{"compound": "MgHgO2", "space_group": "R-3m", "method": "r²SCAN", "high-frequency dielectric constant ε∞": 4.84, "lowest optical phonon frequency at Γ [cm⁻¹]": 135, "wavenumber of the highest vibrational mode at the Brillouin zone center with TO–LO splitting [cm⁻¹]": 744}
{"compound": "Ca₂PbSnTe₄", "space_group": "P4/mmm, no. 123", "method": "HSE06", "high-frequency dielectric constant ε∞": 15.82, "lowest optical phonon frequency at Γ [cm⁻¹]": -46, "wavenumber of the highest vibrational mode at the Brillouin zone center with TO–LO splitting [cm⁻¹]": 174}
{"compound": "NaGe₃P₃", "space_group": "Pmc2₁, no. 26", "method": "r²SCAN", "high-frequency dielectric constant ε∞": 8.40, "lowest optical phonon frequency at Γ [cm⁻¹]": 47, "wavenumber of the highest vibrational mode at the Brillouin zone center with TO–LO splitting [cm⁻¹]": 400}
{"compound": "Ag₂SiS₃", "space_group": "P2₁/c, no. 14", "method": "r²SCAN", "high-frequency dielectric constant ε∞": 5.81, "lowest optical phonon frequency at Γ [cm⁻¹]": 27, "wavenumber of the highest vibrational mode at the Brillouin zone center with TO–LO splitting [cm⁻¹]": 592}